Simulation summary

crystal  case  theory  remark  bond dissociation energy at 0 K [eV]
gas-phase dissociation CoCp(CO)(NMe3) → Co(CO)(NMe3) + Cp  -  PBE0-D3(BJ)//ωB97X-D3(BJ)  not checked against measurements; a ground state's spin is unsure  2.90
gas-phase dissociation CrO2(OH)(OiPr) → CrO(OH)(OiPr) + O  -  r2SCAN-D4//ωB97X-D3(BJ)  not checked against measurements; the double hybrid and the other functionals disagree  5.24
gas-phase dissociation InMe2(tBu) → InMe(tBu) + CH3  -  CCSD(T)//ωB97X-D3(BJ)  not checked against measurements  2.64
gas-phase dissociation Mn(OH)(hfac) → Mn(hfac) + OH  hfac: hexafluoroacetylacetonato  r2SCAN-D4//ωB97X-D3(BJ)  not checked against measurements  4.21
gas-phase dissociation Y(NH2)(NMe2)2 → Y(NH2)(NMe2) + NMe2  -  PBE0-D3(BJ)//ωB97X-D3(BJ)  not checked against measurements  3.42
gas-phase Pd(NH2)(acac) → Pd(NH2) + acac  acac: acetylacetonato  PBE0-D3(BJ)//ωB97X-D3(BJ)  not checked against measurements  2.88
the gas-phase dissociation W(CO)5(SMe2) → W(CO)5 + Me2S  -  ωB97M-V//ωB97X-D3(BJ)  not checked against measurements  1.58
the gas-phase dissociation Mo(CO)5(thf) → Mo(CO)4(thf) + CO  thf: tetrahydrofuran  B2GP-PLYP-D3(BJ)//ωB97X-D3(BJ)  not checked against measurements  1.52
the gas-phase dissociation Fe(CO)4(NMe3) → Fe(CO)3(NMe3) + CO  -  ωB97M-V//ωB97X-D3(BJ)  not checked against measurements; the double hybrid and the other functionals disagree  0.95
gas-phase dissociation BMe2(tBu) → BMe(tBu) + CH3  -  r2SCAN-D4//ωB97X-D3(BJ)  not checked against measurements  4.06
gas-phase dissociation Zr(NMe2)3(OSiH3) → Zr(NMe2)3 + SiH3O  -  PBE0-D3(BJ)//ωB97X-D3(BJ)  not checked against measurements  5.67
the gas-phase dissociation Mn(CF3)(CO)4 → Mn(CF3)(CO)3 + CO  -  B2GP-PLYP-D3(BJ)//ωB97X-D3(BJ)  not checked against measurements  1.72